Simulation summary

compound  symmetry  system  theory  net Bader charge on Te in the ground state [e]  Te Bader charge variation ΔQ with respect to the perfect lattice [e]
zinc blende CdTe  F-43m, No. 216  substitutional Cu impurity at the Cd site, charge -1, atom: Te with 1 Cu at 2.61 Å and 3 Cd at 2.82 Å, 2.6 Å from the defect  r²SCAN  -0.55  0.06